We ran transition-state theory on optB88-vdW//r2SCAN+rVV10 on tetrakis(dimethylamido)hafnium adsorbed on a full inhibitor layer of 3-hexyne (bound by hexyne → C6H9* + ½ H2; 2.7 per nm²) on clean Cu(111) (lateral cell area 1.48 nm², under 10 Pa of gas) (remark: not checked against measurements; with estimated vibrations) and found that its log10(θ) at adsorption-desorption equilibrium for the intact molecule, 250 °C, reactions ignored is -8.0.